Computed values

K₄NiPdTe₄ (C2/m) by DFT (LDA) (remark: doubtful: it includes the strain energy of another functional's geometry) → energy of mixing from K2PdTe2 and K2NiTe2 in the Immm structure -0.700 meV/atom